First-principles data

r2SCAN on HSE06 geometries run on aluminum nitride AlN, (H_i–Zn_Al) defect complex, charge +1, spin 1/2, about Cs symmetry, nucleus: N with 3 Al at 1.90 to 1.94 Å and 1 Zn at 2.04 Å, with the most spin (remark: in a test radical the isotropic part was over 25% off the all-electron value) finished: isotropic hyperfine parameter A_iso of ¹⁴N = 22.3 MHz, ¹⁴N anisotropic hyperfine constant b (A∥ = a + 2b) = 19.4 MHz
PBEsol on HSE06 geometries run on c-BN, (H_i–H_i) defect complex, charge +1, spin 1/2, about C3v symmetry, nucleus: N with 4 B at 1.56 to 1.61 Å and 1 H at 1.68 Å, 1.68 Å from the atom with the most spin, mean of 3 alike (remark: this charge is never the stable one) finished: isotropic hyperfine parameter A_iso of ¹⁴N = 13.0 MHz, ¹⁴N anisotropic hyperfine constant b (A∥ = a + 2b) = 3.61 MHz, ¹⁴N quadrupole coupling constant e²qQ/h = -0.56 MHz, ∫(ρ↑ − ρ↓) dV over the atom's Voronoi cell = 0.060 electrons
r2SCAN on HSE06 geometries run on wurtzite GaN in P63mc, Cd on Ga's site next to interstitial Ga, charge +1, spin 1/2, about Cs symmetry, nucleus: N with 4 Ga at 1.94 to 1.95 Å, 4.88 Å from the atom with the most spin (remark: this charge is never the stable one; in a test radical the isotropic part was over 25% off the all-electron value) finished: isotropic hyperfine parameter A_iso of ¹⁴N = 4.37 MHz, ¹⁴N anisotropic hyperfine constant b (A∥ = a + 2b) = 0.36 MHz
r2SCAN on HSE06 geometries run on β-Si3N4, (Ti_Si–C_Si) defect complex, charge -1, spin 1/2, about Cs symmetry, nucleus: N with 2 Si at 1.67 to 1.68 Å and 1 Ti at 1.93 Å, 1.93 Å from the atom with the most spin, mean of 2 alike (remark: in a test radical the isotropic part was over 25% off the all-electron value) finished: isotropic hyperfine parameter A_iso of ¹⁴N = -3.28 MHz, ¹⁴N anisotropic hyperfine constant b (A∥ = a + 2b) = -0.58 MHz